DFT results

[r2SCAN] rhombohedral Ga1 La4 Zn3(11-20) (space group R-3m), 5.2 Å film: surface energy = 0.88 J/m²
[LDA] tetragonal In1 Np2 Rh2(100) (space group P4/mbm), 11.2 Å film (remark: doubtful: it includes the strain energy of another functional's geometry): surface energy = 1.79 J/m²
[r2SCAN+SOC] hexagonal Ir1 Rh2 Sc3 Sn3(10-10) (space group P-62m), 12.8 Å film (remark: doubtful: it includes the strain energy of another functional's geometry): surface energy = 1.46 J/m²
[PBEsol] tetragonal Co1 Fe4 Si1(101) (space group P4/mmm), 10.6 Å film: surface energy = 2.89 J/m²
[r2SCAN] tetragonal Ni1 P1 Ta4(101) (space group P4/mcc), 5.7 Å film: surface energy = 2.67 J/m²
[BEEF-vdW] CdHg4S2Se3 (space group Imm2), (100) surface, 8.5 Å film (remark: doubtful: it includes the strain energy of another functional's geometry): surface energy = 0.21 J/m²
[LDA] tetragonal Mo1 Zr5(101) (space group P4/mmm), 12.7 Å film (remark: doubtful: it includes the strain energy of another functional's geometry): surface energy = 2.20 J/m²
[PBEsol] Nb2VAu (space group P4/mmm), (110) surface, 6.8 Å film: surface energy = 2.07 J/m²